Q: What does PBEsol give for SnIn5 in R32, rhombohedral (biaxially strained by +2% in the (0001) plane)?
A: The volume is 26.3 Å³/atom.

Task: estimate the PET-OMAD-S (machine-learned potential) result for MoOS in P4/nmm, tetragonal (remark: doubtful: it relaxed to a cell whose proportions differ from the given one's by over 8%).
Answer: volume 13.0 Å³/atom